DFT results

At the PBE+D3(BJ) level, Sn4Se3S5 (Cm) shows a cell volume per atom of 23.7 Å3/atom. Measurements on ZnO (hexagonal) find a band gap of 3.2 eV (300 K, direct). At the HSE level, ZnO (P63mc) shows a calculated largest Eg near the Fermi energy of 2.431 eV and a calculated energy of the lowest unoccupied state relative to the highest occupied state of 2.431 eV. According to MACE-MPA-0 (machine-learned potential), a neutral Si-on-Sn antisite in Sn2GeSi5 (Cmm2) (32-atom cell, from the pure elements) has a formation energy of -0.19 eV. At the r²SCAN level, the Ca₂PI(112̄0) surface (R3̄m, no. 166) (slab thickness = 17.2 Å) shows an average distance from each atom to its closest neighbor of 2.930 angstrom, a slab thickness between the outermost nuclei of 15.17 angstrom and a min. internuclear distance of 2.723 angstrom. In experiments on InN (P63mc), the electron affinity is 5.8 eV (approximate). At the PBE+D3(BJ) level, the hexagonal InN(112̄0) surface (slab thickness = 7.1 Å) shows an electron affinity (EA) of 4.78 eV. Measurements on CdO (Fm-3m) find a mean surface energy of 0.5 J/m² (rough surface enthalpy from heat of dissolution of powder, heat of solution calorimetry). According to BLYP, a (0 0 1)-oriented surface of monteponite (CdO) (slab thickness = 11.8 Å) (remark: doubtful: it includes the strain energy of another functional's geometry) has a surface energy γ of 0.27 J/m². According to EAM (force field), Co5PdNi4 (P3m1) has a Hill shear modulus of 62.83 GPa, a Hill Young's modulus EH of 168.1 GPa, an elastic modulus C11 of 269.8 GPa, an elastic modulus C12 of 150.3 GPa, an elastic modulus C13 of 106.5 GPa and an elastic modulus C33 of 286.5 GPa. According to r²SCAN, the (0001) surface of corundum-type Ti2O3 (R-3c) (9.3 Å film) (remark: doubtful: it includes the strain energy of another functional's geometry) has a surface energy γ of 1.84 J/m². At the HSE06@PBE level, the SrHfCO(112̄0) surface (R3m, no. 160) (slab thickness = 3.4 Å) shows an electron affinity (EA) of 2.04 eV. At the MS2 level, the InAl₂BP₄(112̄0) surface (P3m1, no. 156) (slab thickness = 9.4 Å) shows an ionization energy of 5.17 eV. Measurements on Fe0.5Ni0.5 (alloy, Fm-3m) find an ordered moment of 2.54 μB (single crystal, for Fe, 300 K, disordered, neutron scattering). According to WC, L10 FeNi has an average DOS within approximately ±0.2 eV of the Fermi level of 0.632 states/eV per atom, an average Fermi velocity of 4.492 10⁵ m/s, a spin polarisation near the Fermi level of -24.46 % and a largest single-site spin moment (m_max) of 2.515 Bohr magnetons. According to r²SCAN, Si₂GeO₆ (C2, no. 5) has an average distance from Si to its 4 nearest neighbors of 1.619 angstrom. According to PBE+D3(BJ), a sheet of BiSbSeTe₂ (C2/m, no. 12) (2-layer stack) has an electron affinity (EA) of 4.47 eV. When bulk ZrO2 (tetragonal, P42/nmc) is measured, the band gap is 5.8 eV. At the DFT-LDA level, the t-ZrO₂(1 0 0) surface (slab thickness = 10.8 Å) shows a calculated bandgap of 3.41 eV. At the MACE-MPA-0 (machine-learned potential) level, the LiTi₂O₄(0 1 0) surface (Imm2, no. 44) (slab thickness = 8.0 Å) shows a surface energy γ of 0.52 J/m². According to r²SCAN, ScCu₂AlO₄ (P3̄m1, no. 164) has a length of lattice vector a of 3.029 angstrom and a c of 11.39 angstrom. According to DFT-LDA, a sheet of CdI2-type FeBr2 (P-3m1) (2 layers) has an average DOS within approximately ±0.2 eV of the Fermi level of 1.257 states/eV per atom, a spin polarisation near the Fermi level of -100 % and a largest single-site spin moment (m_max) of 3.329 Bohr magnetons. When the (110) surface of GaAs (F-43m) is measured, the ionisation energy is 5.4 eV (single crystal, (110) face, cleaved surface, photoelectric yield spectra). At the r²SCAN level, the cubic GaAs(1 1 0) surface (slab thickness = 8.2 Å) shows an ionization energy of 5.26 eV. At the DFT-LDA level, the MgZn₂S₃(0 1 0) surface (Cm, no. 8) (slab thickness = 17.2 Å) shows an ionization energy of 6.12 eV. At the HSE level, the CrGeTe₂(0 0 1) surface (Pnnm, no. 58) (slab thickness = 8.1 Å) (remark: doubtful: this k-mesh is coarse for a metal) shows an electron work function of 4.73 eV. According to MACE-MPA-0 (machine-learned potential), TiNi₅BSi₂ (Amm2, no. 38) has a cell volume per atom of 10.9 Å3/atom. At the DFT-LDA level, ordered In₀.₁₂₅Ga₀.₈₇₅N (P3m1, no. 156) shows a length of lattice vector a of 3.194 angstrom and a c of 20.94 angstrom. According to GGA-PBE, the Na₃HF₂(1 0 0) surface (C2/m, no. 12) (slab thickness = 5.0 Å) has a surface energy γ of 0.53 J/m². At the r²SCAN level, a substitutional Sb impurity at the Se site in Mg₄P₂Se (P4/mmm, no. 123) (1/4 substitution) shows an energy of substitution of 3.21 eV. At the HSE06@PBE level, InGa₅Se₆ (Cm, no. 8) shows a calculated bandgap of 1.53 eV. At the PBEsol+SOC level, ordered Mg₀.₅Zn₀.₅SiAs₂ (I4̄, no. 82) shows a harmonic mean of the directional hole effective masses of 0.169 m₀. At the MACE-MPA-0 (machine-learned potential) level, SnMoSe₄ (P2₁/m, no. 11) (remark: doubtful: it includes the strain energy of another functional's geometry) shows an E_form of -0.34 eV/atom. At the DFT-LDA level, a neutral Al monovacancy (site 6 of 6) in Al₆Se₅S (Cm, no. 8) (36-atom supercell) shows a calculated largest Eg near the Fermi energy of 1.310 eV and a calculated energy of the lowest unoccupied state relative to the highest occupied state of 0.000 eV. At the r2SCAN+D3(BJ) level, In₆Ga₆As₂PSb₉ (P1, no. 1) shows an E_form of -0.23 eV/atom. According to GGA-PBEsol, the TiNbSi₂(0 1 0) surface (Immm, no. 71) (slab thickness = 6.7 Å) has an average DOS within approximately ±0.2 eV of the Fermi level of 0.757 states/eV per atom. At the GGA-PBEsol level, the HfPtSi(0 1 0) surface (Pnma, no. 62) (slab thickness = 5.8 Å) shows an average distance from each atom to its closest neighbor of 2.512 angstrom, a slab thickness between the outermost nuclei of 4.210 angstrom and a min. internuclear distance of 2.324 angstrom. According to GGA-PBE, the thortveitite-type Y₂Si₂O₇(1 1 0) surface (slab thickness = 10.8 Å) has an ionization energy of 6.31 eV.